According to CCSD(T) at the basis limit, H₃Si–PH₂ bond insertion by AlCl has an entrance-channel well depth of 12.62 kJ mol⁻¹, an energy of the insertion transition state relative to the free reactants of 93.15 kJ mol⁻¹ and a ΔrE of -94.12 kJ mol⁻¹.

At the OrbMol (a learned potential, on PBE0 structures) level, the insertion channel of the Si(OH)(SiH₃) + H₃Si-F reaction shows an entrance-channel well depth of 19.64 kJ mol⁻¹, an energy of the insertion transition state relative to the free reactants of 15.88 kJ mol⁻¹ and a ΔrE of -185.08 kJ mol⁻¹.

At the ωB97M-V (PySCF) level, H₃Si–PH₂ bond insertion by GeHF shows an entrance-channel well depth of 54.64 kJ mol⁻¹, an energy of the insertion transition state relative to the free reactants of 77.81 kJ mol⁻¹ and a ΔrE of -102.39 kJ mol⁻¹.

According to OrbMol (a learned potential, on PBE0 structures), the insertion channel of the AlCl + F₃Si-Cl reaction has an entrance-channel well depth of 9.08 kJ mol⁻¹, an energy of the insertion transition state relative to the free reactants of 79.87 kJ mol⁻¹ and a ΔrE of -100.69 kJ mol⁻¹.